Simulation summary

r2SCAN predicts that the 24 In atoms in low-density amorphous structure of InGaZnO$_{4}$ at 4.75 grams per cubic centimetre (sample 8, generated by quenching, no defect introduced) (remark: not checked against measurements; a learned potential made the glass) has a mean initial-state In 1s binding-energy shift (of the 5 bonded to 4 O, relative to the mean of all) of 0.22 eV, a mean initial-state In 1s binding-energy shift (of the 14 bonded to 5 O, relative to the mean of all) of -0.03 eV and a mean initial-state In 1s binding-energy shift (of the 5 bonded to 6 O, relative to the mean of all) of -0.13 eV.
r2SCAN gives the 36 In atoms in amorphous 2:1:1 indium-gallium-zinc oxide (sample 3, generated by quenching, no defect introduced) (remark: not checked against measurements; a learned potential made the glass) a mean initial-state In 1s binding-energy shift (of the 15 bonded to 5 O, relative to the mean of all) of 0.12 eV and a mean initial-state In 1s binding-energy shift (of the 20 bonded to 6 O, relative to the mean of all) of -0.09 eV.